Calculated properties

hexagonal lanthanum(III) oxide, Hf_La-V_La complex, charge -3, spin 1/2, about C1 symmetry, nucleus: La with 7 O at 2.32 to 2.90 Å, 3.75 Å from the atom with the most spin / DD-PBE0 on HSE06 geometries (remark: not fully relaxed; probably depends on the cell's size; the isotropic part lacks core polarization) / isotropic part of the ¹³⁹La hyperfine tensor: 34.5 MHz / ¹³⁹La dipolar hyperfine term A_dip (A∥ = A_iso + 2A_dip): 5.24 MHz